1. C17H17NO (P2_1): r2SCAN+rVV10 N quadrupolar coupling magnitude 3.52 MHz, highest N NQR frequency 3.01 MHz
2. Ag2IrBr6 (P-31m): r2SCAN+rVV10 DOS at the Fermi level (SOC included) 0.90 per eV per atom
3. CaAu2In (P6_3/mmc): r2SCAN reflectance at a wavelength of 450 nm 43 %, reflectance at a wavelength of 550 nm 70 %, reflectance at a wavelength of 633 nm 74 %, reflectance at a wavelength of 650 nm 75 %
4. HfWO4 (Cmmm): GW (G₀W₀@HSE06) theoretical band gap Eg 1.35 eV
5. Rb2Pm2HfTe6 (C2/m): r2SCAN+rVV10 energy offset between the first and second valence bands 0.00 eV
6. SrPa2Se5 (I4/mcm): r2SCAN+rVV10 Sr 4d projected DOS at the Fermi level (states/eV per Sr atom) 0.042, Pa 6d projected DOS at the Fermi level (states/eV per Pa atom) 0.15, Pa 5f projected DOS at the Fermi level (states/eV per Pa atom) 1.36, Se 4p projected DOS at the Fermi level (states/eV per Se atom) 0.034
7. LaPdSn2 (P21/m): r2SCAN C_abs/V of a small sphere in water (400–700 nm) 16 μm²/μm³, C_abs/V of a small sphere in water (700–1350 nm) 6.6 μm²/μm³
8. MoCoSi (P2_1/m): r2SCAN Mo 4d projected DOS at the Fermi level (states/eV per Mo atom) 0.92, Co 3d projected DOS at the Fermi level (states/eV per Co atom) 0.64, Si 3p projected DOS at the Fermi level (states/eV per Si atom) 0.056
9. Y6Sb2TeSe3 (C2/m): r2SCAN+rVV10 DOS at the Fermi level (SOC included) 0.35 per eV per atom
10. RbNa2UCl6 (R3): r2SCAN+U local magnetic moment on U 2.72 μ_B
11. Co2Sn3Te3 (R-3): r2SCAN number of 5s electrons per tellurium atom in filled states 1.8, occupied Te 5s band center relative to the valence band maximum -11.53 eV, number of 5p electrons per tellurium atom in filled states 4.2, occupied Te 5p band center relative to the valence band maximum -3.20 eV
12. Y2Ru5GeB2 (P4/mbm): r2SCAN EFG Vzz (B) -0.07 ×10²¹ V/m², asymmetry parameter of the electric field gradient at B 0.55, B quadrupolar coupling magnitude 0.072 MHz, highest B NQR frequency 0.038 MHz
13. BaPtH6 (R-3m): r2SCAN r2SCAN-calculated gap in the absence of spin-orbit effects 3.36 eV
14. MgPd6In (P-6m2): r2SCAN number of 4d electrons per palladium atom in filled states 9.4, normalized first moment of the occupied Pd 4d projected density of states about EF -2.44 eV, number of 5s electrons per indium atom in filled states 1.1, normalized first moment of the occupied In 5s projected density of states about EF -6.22 eV, number of 5p electrons per indium atom in filled states 2.0, normalized first moment of the occupied In 5p projected density of states about EF -3.60 eV
15. Mg2Ir5AlB2 (P4/mbm): r2SCAN heat of formation -0.67 eV atom⁻¹
16. TaNb2Mn (P4/mmm): r2SCAN heat of formation 0.05 eV atom⁻¹
17. ZnAs4 (P2_1/c): r2SCAN C_abs/V of a small sphere in water (400–700 nm) 6.7 μm²/μm³, C_abs/V of a small sphere in water (700–1350 nm) 1.6 μm²/μm³
18. LaMoO4F (P2_1/c): r2SCAN stiffness matrix element C44 19.0 GPa, stiffness matrix element C55 34.1 GPa, stiffness matrix element C66 25.4 GPa, stiffness matrix element C15 -6.2 GPa, stiffness matrix element C25 1.8 GPa, stiffness matrix element C35 -12.1 GPa
19. TaNbMnFe (F-43m): r2SCAN atomic volume 14.3 Å³/atom
20. Nb2RhPt (P4/mmm): r2SCAN average Bader charge of Nb 1.09 e, average Bader charge of Rh -0.81 e, average Bader charge of Pt -1.37 e
21. BaPd2InSb (P4/nmm): r2SCAN+rVV10 number of 5p electrons per barium atom in filled states 6.0, normalized first moment of the occupied Ba 5p projected density of states about EF -13.53 eV, number of 4d electrons per palladium atom in filled states 9.4, normalized first moment of the occupied Pd 4d projected density of states about EF -3.03 eV, number of 5s electrons per indium atom in filled states 1.4, normalized first moment of the occupied In 5s projected density of states about EF -5.51 eV
22. La5CoRe3O16 (P-1): r2SCAN+U VBM offset between the two spin channels 0.29 eV, fully spin-polarised energy range at the bottom of the conduction band 0.04 eV
23. UTa2O8 (C2/m): HSE06 theoretical smallest direct gap 4.06 eV, theoretical Eg (with SOC) 3.81 eV, theoretical min. direct gap (incl. SOC) 3.86 eV
24. Au2SiS3 (Cmc2_1): r2SCAN+rVV10 shear modulus G 14.3 GPa, tensile modulus 36.7 GPa, transverse contraction ratio 0.28, ρ 6.43 g cm⁻³, bulk modulus −V(∂P/∂V) 22.2 GPa, universal elastic anisotropy index 4.3